| Compound | Space group | Case | Theory | Remark | a_iso(²⁷Al) [MHz] | ²⁷Al anisotropic hyperfine constant b (A∥ = a + 2b) [MHz] |
|---|---|---|---|---|---|---|
| alpha-Al2O3 | R-3c | substitutional Zr on the Al site adjacent to substitutional C on the Al site (ZrAl–CAl), charge +1, spin 1/2, about C3 symmetry, nucleus: Al with 6 O at 1.84 to 1.96 Å, 2.96 Å from the atom with the most spin, mean of 3 alike | r2SCAN on HSE06 geometries | this charge is never the stable one; the isotropic part lacks core polarization | 5.60 | 0.93 |
| wurtzite AlN | - | interstitial H atom adjacent to substitutional Ti on the Al site (H_{i}–Ti_{Al}), charge -2, spin 1, about Cs symmetry, nucleus: Al with 4 N at 1.85 to 1.90 Å, 3.13 Å from the atom with the most spin | r2SCAN on HSE06 geometries | the isotropic part lacks core polarization | 7.97 | 0.32 |